| Compound | Case | Theory | Remark | Result |
|---|---|---|---|---|
| amorphous In-Ga-Zn-O (In:Ga:Zn = 3:1:2) | Zn atom (bonded to 4 O; 2.88 Å from the defect) at interstitial H (charge +1; as a hydroxyl; nearest metals In at 2.6 Å, In at 2.7 Å, In at 2.7 Å, Zn at 2.9 Å and Ga at 3.0 Å) | r²SCAN | not checked against measurements; a learned potential made the glass; the structure isn't a minimum in HSE06; without the cell's charged background, about 0.2 eV higher per unit of positive charge; with the core hole its sign may differ | initial-state Zn 1s core-level shift (CLS) from the mean Zn binding energy in the defect-free film 0.25 eV; Zn 1s binding energy shift without final-state effects, relative to the same atom in the absence of the defect -0.04 eV |
| separation of the isolated, weakly bound cluster anion CH2I2⁻ into CHI2 and H⁻ | - | ωB97M-V//ωB97X-D3(BJ) | not checked against measurements | dissociation energy at 0 K 4.46 eV |